{"compound": "amorphous In-Ga-Zn oxide (In:Ga:Zn = 2:1:1)", "system": "O atom (bonded to 3 In and 1 Zn; 3.12 Å from the defect) at an O vacancy holding one H (charge +1; as H on metal; the missing O was bonded to 3 In and 1 Zn; nearest metals Zn at 1.9 Å, In at 2.1 Å, In at 2.5 Å, In at 2.6 Å and Zn at 3.5 Å)", "method": "r2SCAN meta-GGA", "remark": "such values missed their lab check; a learned potential made the glass", "C_Q(¹⁷O) [MHz]": 1.66, "EFG asymmetry parameter η": 0.83}
{"compound": "α-quartz silicon(IV) oxide", "space_group": "No. 154", "system": "Al(Si) center, charge 0, spin 1/2, about C1 symmetry, nucleus: O with 1 Si at 1.60 Å and 1 Al at 1.71 Å, 2.67 Å from the atom with the most spin", "method": "r²SCAN on HSE06 geometries", "remark": "HSE06, which gave the structure, may spread the hole too far; the sign means little, as η is near 1", "CQ(¹⁷O) [MHz]": -2.59}
{"compound": "Hf-doped wurtzite AlN with Hf on 6.25% of cation sites and charge-compensating vacancies on 2.08% of cation sites", "system": "(0001) film, 0% biaxial strain, one Al44Hf3N48 SQS", "method": "r²SCAN+rVV10", "remark": "not checked against measurements", "a lattice parameter [angstrom]": 3.138, "lattice constant c [angstrom]": 4.995}
{"compound": "gaseous AlFI", "system": "name: fluoroiodoaluminium", "method": "CCSD(T)//ωB97X-D3(BJ)", "remark": "not checked against measurements", "vertical ionisation energy (VIE) [eV]": 8.50, "vertical electron affinity (VEA) [eV]": 1.89, "adiabatic electron affinity EA_ad [eV]": 2.43, "first VDE of the corresponding monoanion [eV]": 2.84}
{"compound": "O-covered Mo(110) (0.50 ML, threefold sites, 2×1)", "system": "C atom (bonded to 3 H and C) of intact adsorbed acetic acid, coverage 0.89 × 10¹⁴ cm⁻²", "method": "RPBE ΔSCF on r²SCAN+rVV10 geometries", "remark": "not checked against measurements", "C 1s core-electron binding energy shift (ΔCEBE) from C attached to 3 H and another C in an isolated AcOH molecule, with the adsorbate-free slab's work function added [eV]": -0.72}
{"compound": "single Pb atom on freestanding 1H-WSe2 monolayer with an Se divacancy formed by removing the top and bottom Se atoms of one column", "system": "at its adsorption site", "method": "r²SCAN+rVV10", "remark": "this method missed its lab check", "normal distance to the central plane of the 2D layer [angstrom]": 2.55}
{"compound": "aqueous cleavage of the Si-O bond of Si(C2H5)(OH)2-OSiH3 (a cluster model of a low-k film or a silane's monolayer) by H3PO4", "system": "associative alternative to the lowest reaction path identified, at 1 M etchant with 3 more explicit waters", "method": "ωB97M-V/C-PCM//B3LYP-D4", "remark": "this method missed its lab check", "Gibbs free energy barrier at 25 °C (largest rise from the reactants or any preceding minimum) [kJ/mol]": 90.0}
{"compound": "oxygen at the coincidence-lattice interface of iridium (111) with the tantalum-terminated (0001) face of WC-type TaN", "system": "Γ = 1/1.02 atoms/nm², 16:13 interface supercell, twisted by 13.9°, TaN lattice strained 2.7% and 2.7%", "method": "GGA-PBEsol", "remark": "the same calculation in r2SCAN missed its lab check; an idealized interface, with no sites tried inside the TaN; the conductor would break within itself first", "Rice-Wang change in work of separation per solute atom, solute on the TaN fracture surface (negative if embrittling) [eV]": -3.15}
{"compound": "gaseous acetonitrile (MeCN)", "system": "C atom (bonded to 3 H and C), free molecule", "method": "r²SCAN+rVV10", "length of the C–H bond [angstrom]": 1.09, "bonded C–C distance [angstrom]": 1.45}
{"compound": "(2×1)-reconstructed Si(100) carrying one F on every dimer atom", "system": "etch step (*Si)2(*SiF)Si• + ClF3(g) → (*Si)2(*SiF)SiF + ClF2(g) (the dangling bond taking F from ClF3), surface area of 1.18 nm² per cell", "method": "HSE06-D3(BJ)//r²SCAN+rVV10", "remark": "not checked against measurements; other bonds change too", "energy of the adsorbed product state with respect to the separated reactants [eV]": -5.80}
{"compound": "polar orthorhombic (Pca21) Hf0.5Zr0.5O2 with Sn on 18.8% of the cation sites", "system": "stress-free, one quasi-random Hf13Zr13Sn6O64 cell", "method": "HSE06 on r²SCAN+rVV10 geometries", "remark": "not checked against measurements", "calculated E_gap (counting any defect levels) [eV]": 5.16}
{"compound": "interstitial H near the interfaces of the HfO2/SiO2/Si(110) structure", "system": "2.7 Å into the amorphous SiO2 from interface 4, the lower (110) face of Si against SiO2, bonded to 1 O at charge +1, bonded to 1 H at charge -1, Fermi level at the VBM of Si, against H2 molecules", "method": "HSE06 hybrid DFT", "remark": "one site in one model; its depth differs with its charge; not checked against measurements", "formation energy for a defect charge of +1 [eV]": 0.29}
{"compound": "Mg(allyl)(g) + e⁻ → Mg(g) + allyl⁻(g)", "method": "B2GP-PLYP-D3(BJ)//ωB97X-D3(BJ)", "remark": "not checked against measurements", "Eth (thermochemical, 0 K) [eV]": 0.12}
{"compound": "polar orthorhombic (Pca21) Hf0.5Zr0.5O2 with Cd on 6.25% of the cation sites and compensating vacancies on 3.12% of the O sites", "system": "unstressed, disorder represented by a single Hf15Zr15Cd2O62 quasirandom cell", "method": "DFT-LDA", "remark": "not checked against measurements", "a lattice parameter [angstrom]": 5.197, "lattice parameter b [angstrom]": 4.995, "lattice constant c [angstrom]": 5.053}
{"compound": "(0001) face of beta-Si3N4 carrying 6.0 NH2 sites and 6.0 NH sites per nm²", "system": "band of the Hf-N stretch of NH2 bonded to Hf (mixed with the rock of NH2 bonded to Hf and Si; motion of the slab's own bonds; one mode per cell) at the reacting site after the step N-HfCl3* + NH3 → N-HfCl2(NH2)* + HCl (earlier: HfCl4 binds at N-H and loses Cl as HCl), in-plane cell area of 1.5 nm²", "method": "GGA-PBEsol", "remark": "not checked against measurements; the product may have lower forms; less sure, as it couples to atoms that were held", "out-of-plane IR intensity per cell [km/mol]": 2.1}
{"compound": "zinc-blende GaP", "space_group": "F-43m", "system": "Ru on Ga's site, net spin 0 μB at charge +1 and 1 μB at charge 0", "method": "HISS", "remark": "this method missed its lab check", "(+1/0) defect level above the top of the valence band [eV]": 0.88, "(+1/0) defect level below the bottom of the conduction band [eV]": 1.66}
{"compound": "the reaction TiCl2* → TiCl* + Cl* on Si-terminated C49-TiSi2(021) (axes a < c < b)", "method": "harmonic transition-state theory on r²SCAN+rVV10//rev-vdW-DF2", "remark": "the same calculation in rev-vdW-DF2 missed its lab check on barriers", "log10 of the forward rate coefficient in s⁻¹ at 200 °C": 11.2, "log10 of the forward rate coefficient in s⁻¹ at 300 °C": 11.5, "log10 of the forward rate coefficient in s⁻¹ at 400 °C": 11.7, "log10 of the backward rate constant in site⁻¹ s⁻¹ at 300 °C and unit coverages": 8.1}
{"compound": "the gas-phase reaction HfCl4(OH2) → HfCl4 + H2O", "method": "r²SCAN-D4//PBE0-D3(BJ)", "remark": "not checked against measurements", "bond dissociation energy at 298 K (as an enthalpy) [kJ/mol]": 60.9}
{"compound": "beta-gallia", "space_group": "No. 12", "system": "S(O)-O(i), charge 0, on the O site with 3 Ga at 1.84 to 1.94 Å, atom: Ga with 3 O at 1.81 to 1.82 Å and 1 S at 2.25 Å, 2.3 Å from the defect", "method": "r2SCAN meta-GGA", "Ga Bader charge q (ground state) [e]": 1.79, "defect-induced change in the Bader charge on gallium [e]": -0.12}
{"compound": "Ni(C2H8N2)(H2O)4²⁺ (aq)", "system": "octahedral, triplet, ligand bound by 2 amine N; ligand, in any protonation state: ethylenediamine", "method": "B3LYP-D4/C-PCM with 12 explicit outer waters", "average bond distance between Ni and the amine N of the ligand [angstrom]": 2.091, "average Ni–Ow bond distance [angstrom]": 2.136, "no. of H-bonds donated to outer H₂O": 9, "number of hydrogen bonds accepted from outer-sphere water molecules": 3}
{"compound": "conversion of Si3H8* and Br* to SiH3SiH2SiH2* and HBr* on the Si-terminated (210) facet of TiSi (unit cell with b < c < a)", "method": "RPBE//rev-vdW-DF2", "remark": "an adsorbate has partly split; a lower path, on which other bonds change too, may exist", "barrier height from the separately adsorbed reactants [eV]": 1.61}
{"compound": "rutile phase of TiO2", "system": "(001) film, in-plane lattice parameters shifted 25% of the way to those of RhO2, space group P42/mnm, axes a ≤ b as in the ideal rutile cell", "method": "DFT-LDA", "remark": "the same calculation in r2SCAN+rVV10 missed its lab check; r2SCAN+rVV10 missed a lab check of how strain shifts anatase's soft mode; undoped rutile TiO2 comes out much too soft", "ω_soft (E ∥ a) [cm^-1]": 140, "soft-mode frequency along the b axis [cm^-1]": 140, "frequency of the soft mode polarized along c [cm^-1]": 136, "fraction of the a-axis ionic permittivity due to the soft mode": 0.96, "soft-mode fraction of the ionic dielectric constant along b": 0.96, "fraction of the c-axis ionic permittivity due to the soft mode": 1}
{"compound": "amorphous InGaZnO4 with 6.9 OH groups/nm²", "system": "C atom (bonded to 3 H and N; one of 2 alike) of intact adsorbed HNMe2, coverage 0.86 × 10¹⁴ cm⁻²", "method": "HSE06 ΔSCF on r²SCAN+rVV10 geometries", "remark": "its lab check passed, but had no case like this; one small patch, and a learned potential made the glass; the surface is metastable, as it has a lower form", "C 1s BE (vs. E_vac of the adsorbate-free surface, one-point calibration to experiment) [eV]": 291.08}
{"compound": "elementary step SiHN(CH3)2* → SiN(CH3)2* + H* on the Si-terminated (011) surface of PtSi (axes b < a < c)", "method": "RPBE//rev-vdW-DF2", "remark": "not checked against measurements", "ΔEr (each adsorbed species calculated separately) [eV]": -0.16}